Computed values

formula	symmetry	case	theory	energy of formation [eV]
Nb2CN	Pmm2	neutral C antisite on the N site, 32-atom cell, from the pure elements	PET-MAD-S 1.6 (machine-learned potential)	2.22